Calculated properties

Calculations on the MoF adsorbate on the Si termination of hexagonal MoSi2(10-11) with r2SCAN+rVV10//rev-vdW-DF2 (remark: the same calculation in rev-vdW-DF2 missed its lab check) yield a formation energy with Mo(s), HF(g) and H2(g) as reference states of -1.01 eV.
Calculations on an O-O dimer formed by self-trapped holes (peroxide, defect charge +2) in an amorphous oxide with cation ratio In:Ga:Zn = 2:1:1 (on atoms within a few Å of an O site at the top of the valence band, originally bonded to Ga at 1.94 Å, Zn at 1.95 Å, In at 2.06 Å, Fermi level at the conduction band minimum, against the perfect film) with r2SCAN meta-GGA (remark: a learned potential made the glass; not checked against measurements, and a related check on crystals missed; one site in one model) yield an energy required to form the defect in charge state +2 of 2.37 eV.
Calculations on Ir(PF3)4* on Al/Ir-terminated IrAl(110) with r2SCAN+rVV10//rev-vdW-DF2 (remark: the same calculation in rev-vdW-DF2 missed its lab check; some starts fell apart, so it may be short-lived) yield a formation energy referenced to solid Ir and gas-phase HF, PH3 and H2 of -10.16 eV.
With r2SCAN+rVV10//rev-vdW-DF2, we obtain for CH3CCH2* on N/Ti-terminated TiN(100) (remark: the same calculation in rev-vdW-DF2 missed its lab check) a formation energy referenced to gas-phase CH4 and H2 of 3.27 eV.
Calculations on CCHCHCCHC adsorbed on the Co(0001) surface with rev-vdW-DF2 (remark: this method missed its lab check) yield a formation energy referenced to gas-phase CH4 and H2 of 6.92 eV.
With r2SCAN+rVV10//rev-vdW-DF2, we obtain for SiI2N(C(CH3)(NCH3))(CH3) adsorbed on a silicon-terminated CoSi2(111) slab (remark: the same calculation in rev-vdW-DF2 missed its lab check) a formation energy referenced to gas-phase CH4, NH3, SiH4, HI and H2 of 0.54 eV.
With DD-PBE0, we obtain for F on O's site in amorphous In-Ga-Zn oxide (In:Ga:Zn = 1:3:6) (at an O site originally bonded to Ga at 1.82 Å, Ga at 1.90 Å, Zn at 2.02 Å, Fermi level at the conduction band minimum, against ½F2 and ½O2) (remark: a learned potential made the glass; not checked against measurements; one site in one model) an energy required to form the defect in charge state +1 of -0.36 eV.
Calculations on N(CH3)2 on Al-terminated θ-CuAl2(001) with optB88-vdW//rev-vdW-DF2 (remark: the same calculation in rev-vdW-DF2 missed its lab check) yield a formation energy E_f with respect to gaseous CH4, NH3 and H2 of 0.76 eV.
Calculations on H atom adsorbed on Rh(111) at a CH precoverage of 4.0 nm⁻² (surface cell area 1.01 nm²) with RPBE//rev-vdW-DF2 (remark: the same calculation in rev-vdW-DF2 missed its lab check on clean surfaces) yield a ΔE_f (vs. H2(g)) of -0.34 eV and an adsorption energy penalty vs. the clean surface (positive = weaker binding) of 0.04 eV.
With DD-PBE0, we obtain for O at an interstitial site in amorphous InGaZnO4 formed by cooling at 3 K/ps (at a site where it rests at charge 0 as a peroxide ion, with O bonded to Ga at 1.98 Å, In at 2.39 Å, In at 2.48 Å, and O bonded to Zn at 2.09 Å, Zn at 2.12 Å, Ga at 2.13 Å, Fermi level at the conduction band minimum, against ½O2) (remark: a learned potential made the glass; not checked against measurements, and a related check on crystals missed; one site in one model) an energy required to form the defect in charge state 0 of 0.88 eV.
With RPBE//rev-vdW-DF2, we obtain for SiI3(ads) on (Co,Si)-terminated CoSi(100) with O preadsorbed at 7.7 nm⁻² (surface cell area 1.17 nm²) (remark: the same calculation in rev-vdW-DF2 missed its lab check on clean surfaces; the surface itself rearranges; the layer rearranges into a lower form than its reference; the layer has a lower arrangement that the search missed) a formation energy E_f with respect to gaseous HI, SiH4 and H2 of -2.73 eV.
Calculations on CCF3 adsorbed on Ir(111) with RPBE//rev-vdW-DF2 (remark: the same calculation in rev-vdW-DF2 missed its lab check) yield a formation energy E_f with respect to gaseous CH4, HF and H2 of 3.89 eV.
Calculations on the MoO2(acac) surface species on the (110) facet of Mo (acac: acetylacetonate) with r2SCAN+rVV10//rev-vdW-DF2 (remark: the same calculation in rev-vdW-DF2 missed its lab check) yield a formation energy referenced to solid Mo and gas-phase CH4, H2O and H2 of 0.78 eV.
Calculations on C2* on CO-precovered Ru(0001), 7.9 CO nm⁻² (surface cell area 1.02 nm²) with RPBE//rev-vdW-DF2 (remark: the same calculation in rev-vdW-DF2 missed its lab check on clean surfaces) yield a formation energy referenced to gas-phase CH4 and H2 of 4.62 eV and an adsorption energy penalty vs. the clean surface (positive = weaker binding) of 1.03 eV.
Calculations on a molecule of N2 occupying an interstice in an amorphous oxide of In and Ga in the atomic ratio 1:2 (void-adjacent site where it sits as molecular N2 in charge state 0, one N bonded to In at 2.56 Å and the other to no metal, E_F at the CBM, relative to N2 gas) with HSE06 (relaxed in HSE06) (remark: a learned potential made the glass; not checked against measurements; without dispersion; one site in one model) yield an energy required to form the defect in charge state 0 of 1.90 eV.
Calculations on N_O in amorphous In-Zn oxide (In:Zn = 1:1) (E_F at CBM, vs. ½N2 and ½O2, original O-site coordination: 1 Zn (1.96 Å) + 2 In (2.02, 2.14 Å)) with DD-PBE0 (remark: a learned potential made the glass; not checked against measurements, and a related check on crystals missed; a single hole may be bound too weakly; one site in one model) yield an energy required to form the defect in charge state 0 of 4.57 eV.
With RPBE//rev-vdW-DF2, we obtain for AlCp adsorbed on Al/Rh-terminated RhAl(110) (remark: the same calculation in rev-vdW-DF2 missed its lab check) a formation energy (against AlCp(g)) of -2.41 eV and a formation energy with Al(s), CH4(g) and H2(g) as reference states of 4.81 eV.
Calculations on a substitutional nitrogen impurity (N_O) in amorphous In-Ga-Zn-O of composition In:Ga:Zn = 4:2:3 (on a threefold O site with In neighbors at 2.05, 2.10 and 2.11 Å in the pristine host, Fermi energy at the conduction band edge, with respect to ½N2 and ½O2) with HISS (remark: a learned potential made the glass; not checked against measurements, and a related check on crystals missed; one site in one model) yield an energy required to form the defect in charge state +1 of 6.30 eV and an energy required to form the defect in charge state -1 of 4.30 eV.
With HSE06 hybrid DFT, we obtain for one added water molecule (whole or as two hydroxyls) in amorphous In-Ga-Zn oxide (In:Ga:Zn = 5:1:6) (at a site beside a void where it rests at charge 0 as two hydroxyls, with O bonded to Zn at 2.01 Å, Zn at 2.18 Å, In at 2.21 Å, and O bonded to Ga at 2.04 Å, In at 2.35 Å, Zn at 2.38 Å, Fermi level at the conduction band minimum, against water vapour) (remark: a learned potential made the glass; not checked against measurements, and a related check on crystals missed; without dispersion; one site in one model; includes a lasting rearrangement of the glass) an energy required to form the defect in charge state 0 of -0.72 eV.
Calculations on interstitial oxygen in amorphous gallium zinc oxide (Ga:Zn = 1:5) (site geometry at q = 0: peroxide, O(1)–Zn 1.94, 2.00 Å, O(2)–Zn 1.96, 1.97 Å, E_F = E_C, ½O2 reference) with HSE06 (relaxed in HSE06) (remark: a learned potential made the glass; not checked against measurements, and a related check on crystals missed; one site in one model) yield an energy required to form the defect in charge state 0 of 0.74 eV, an energy required to form the defect in charge state -1 of -0.13 eV and an energy required to form the defect in charge state -2 of -1.55 eV.
With RPBE//rev-vdW-DF2, we obtain for CH3CC adsorbed on Si-terminated Mo5Si3(110) (remark: the same calculation in rev-vdW-DF2 missed its lab check) a formation energy referenced to gas-phase CH4 and H2 of 3.99 eV.
With RPBE//rev-vdW-DF2, we obtain for CF3C(O)O adsorbed on Cu(111) (remark: the same calculation in rev-vdW-DF2 missed its lab check) an E_f (vs. H2O(g), CH4(g), HF(g), H2(g)) of 5.30 eV.
With HSE06 (relaxed in HSE06), we obtain for a substitutional nitrogen impurity (N_O) in amorphous In-Ga-Zn-O of composition In:Ga:Zn = 2:1:3 (O site with bonds to Zn (1.88, 1.92 Å) and In (2.04 Å) before defect formation, ε_F at the CBM, μ = ½E(N2) and ½E(O2)) (remark: a learned potential made the glass; not checked against measurements, and a related check on crystals missed; one site in one model; includes a lasting rearrangement of the glass) an energy required to form the defect in charge state +1 of 4.34 eV.
With HSE06 (relaxed in HSE06), we obtain for Cl_O in amorphous In-Zn oxide (In:Zn = 1:5) (O site originally coordinated by two Zn (2.00, 2.11 Å) and two In (2.15, 2.21 Å), Fermi level at the CBM, relative to ½Cl2 and ½O2) (remark: a learned potential made the glass; not checked against measurements; one site in one model) an energy required to form the defect in charge state +1 of 1.11 eV.